Simulation summary

diffusion of Cd along the fcc Cu Σ5 (210)[001] symmetric tilt GB was studied in r²SCAN (remark: this method missed its lab check; may depend on the cell's width), where its energy of interstitial or interstitialcy Cd above the most favourable Cd configuration there equals 0.32 eV.